First-principles data

formula  symmetry  functional  calculated least direct gap [eV]
Ca₂AlAsO₆  No. 14  DFT-HSE06  4.68